RbNa₃H₄ (Pm3̄m) was studied in DFT (PBE), where its highest zone-centre vibration of the computed cell equals 933.3 cm⁻¹.

Within DFT (PBEsol), K4BrCl3 (Im-3m) is found to have a highest zone-centre vibration of the computed cell of 143.4 cm⁻¹, an energy of mixing from KCl and KBr in the Pm-3m structure of 7.376 meV/atom, a hole mass (harmonic mean over directions) of 1.136 m_e, a shear modulus (Hill average) of 11.16 GPa, a Young's modulus (Hill average) of 28.45 GPa and a Poisson's ratio (Hill average) of 0.275.

α-Sn was studied in PET-OMat-S (machine-learned potential), where its highest zone-centre vibration of the computed cell equals 178.0 cm⁻¹.

Within MACE-MPA-0 (machine-learned potential), zinc-blende InP (F4̄3m) is found to have a highest zone-centre vibration of the computed cell of 312.3 cm⁻¹.

Au2PTe3I2 (Pm) was studied in PET-OMAD-S (machine-learned potential), where its highest zone-centre vibration of the computed cell equals 279.5 cm⁻¹.

Within DFT (PBEsol), MoO₃ (P4/nmm) is found to have a highest zone-centre vibration of the computed cell of 986.8 cm⁻¹.

Within SevenNet-l3i5 (machine-learned potential), rhombohedral perovskite LaGaO₃ is found to have a highest zone-centre vibration of the computed cell of 653.1 cm⁻¹.

zinc-blende ZnS was studied in DFT-LDA, where its highest zone-centre vibration of the computed cell equals 336.1 cm⁻¹.